Computed values

Formula  Space group  Case  Functional  Remark  Result
reaction Ir(MeCp)(chd)(g) + 9/4 N2H4(g) → Ir(s) + C6H6(g) + 9/2 HCN(g) + 15/4 H2(g) + 3/2 CH4(g)  -  chd: 1,3-cyclohexadiene  rev-vdW-DF2  this method missed its lab check, putting depositions too far uphill  ΔEel for the reaction 2.97 eV; Gibbs free energy of reaction at 200 °C and 1 bar partial pressure of each gas -3.48 eV; Gibbs free energy of reaction at 300 °C and 1 bar partial pressure of each gas -4.56 eV; Gibbs free energy of reaction at 400 °C and 1 bar partial pressure of each gas -5.65 eV
gallium antimonide (GaSb)  #216  Sb knock-on, single 11.9 eV recoil event, 4 Ga nearest neighbours, 144-atom supercell at 0 K, initial velocity ~3° from [111] and 68° from the vector to one of those neighbours, aimed to miss the Ga atom 4.5 Å ahead by 2.3 Å  HSE06 on r²SCAN geometries  not checked against measurements  stored defect energy after relaxation 3.11 eV
4H-SiC  P63mc  interstitial C next to interstitial H, net spin 0 μB at charge +1 and 1 μB at charge 0  HSE06  such values missed their lab check  relaxation energy in charge state +1, from the equilibrium geometry of charge state 0 0.46 eV; S (q = +1, from the q = 0 geometry) 5.4; effective phonon energy ħΩ in charge state +1, along the +1/0 configuration coordinate 78 meV; relaxation energy in charge state 0, from the equilibrium geometry of charge state +1 0.47 eV; S (q = 0, from the q = +1 geometry) 5.5; effective phonon energy ħΩ in charge state 0, along the +1/0 configuration coordinate 81 meV
bare TiN(100) + 22.4 O/nm²  -  recoil ejection of Ti from the surface, PKA: Ti with 5 Ti–O bonds to the surface, depth from topmost atom: 2.15 Å, E_PKA = 14.77 eV, direction: outward normal, cell: 0.71 nm², temperature: 0 K, one trajectory  r²SCAN molecular dynamics  -  surface-normal KE of Ti (t = 7.18 fs) 12.55 eV; surface-normal KE of Ti (t = 15.03 fs) 10.92 eV; surface-normal KE of Ti (t = 22 fs) 9.46 eV; surface-normal KE of Ti (t = 31.2 fs) 7.28 eV; surface-normal KE of Ti (t = 41.99 fs) 4.84 eV; surface-normal KE of Ti (t = 53.05 fs) 3.27 eV
a-GaZnO (Ga:Zn = 1:1)  -  36 Zn atoms, quenched structure 6, no defects  LAK on r²SCAN geometries  such values missed their lab check; a learned potential made the glass  avg. ⁶⁷Zn QCC magnitude (C_Q, all sites) 21.2 MHz; average absolute nuclear quadrupole coupling constant (C_Q) of ⁶⁷Zn for the 32 sites with 4-fold oxygen coordination 20.8 MHz; average absolute nuclear quadrupole coupling constant (C_Q) of ⁶⁷Zn for the 3 sites with 5-fold oxygen coordination 16.8 MHz
aqueous F⁻ attack on cluster-modeled low-k organosilicate (Si(OH)3-CH3) with Si-C bond rupture  -  no further explicit waters, etchant at 1 mol/L, associative path  r²SCAN-D4/SMD//B3LYP-D4  this method missed its lab check; B3LYP-D4 and ωB97M-V disagree, so the saddle may be misplaced; with so few waters the barrier may be far off  Gibbs energy of activation at 25 °C taken as the largest increase from the reactants or any preceding minimum 109.0 kJ mol⁻¹; log10 of the per-bond transition state theory rate in s⁻¹ at 25 °C in 1 M etchant -6.3
hydroxylated α-Al2O3(0001) termination with 15.3 μ-OH/nm²  -  Ir atom (in a molecule with no bond to the surface; bonded to 6 O) of intact adsorbed Ir(acac)3, θ = 0.73 nm⁻²  r²SCAN ΔSCF on r²SCAN+rVV10 geometries  its lab check passed, but had no case like this; its calibration, in a metal, may not carry over; less sure for a transition metal in a compound  EB(Ir 4f7/2) (adsorbate-free surface E_vac = 0, calibrated to one experimental line) 66.81 eV
Al replacing Si at the (101) twin boundary of C54-type TiSi2  -  1.24 solute atoms per nm², axes named a < b < c  PBEsol  not checked against measurements  segregation energy relative to the equivalent site in bulk TiSi2 (negative if bound), most stable site -0.26 eV